When a two-dimensional crystal of PbFI is calculated with vdW-DF-cx, the IP is 6.51 eV.